Simulation summary

DFT-PBEsol run on hexagonal InN, hafnium substitutional on indium, charge +1 finished: separation between the hafnium atom and each of its 4 nearest nitrogen atoms = 2.06 Å
DFT-HSE06 run on β-Si3N4 (space group P63/m), Hf on Si's site, charge -2 (remark: its small supercell probably lowers the symmetry) finished: separation between the hafnium atom and each of its 2 nearest nitrogen atoms = 1.99 Å, radial force constant kr between Hf and each of its 2 nearest N neighbours = 17.1 eV/Å², interatomic distance r(Hf–N) to the 3rd closest N atom = 2.03 Å, spring constant for stretching between hafnium and the 3rd closest nitrogen atom = 16.6 eV/Å², 4th shortest Hf–N interatomic distance = 2.09 Å, bond-stretching force constant k between Hf and its 4th closest N atom = 11.0 eV/Å²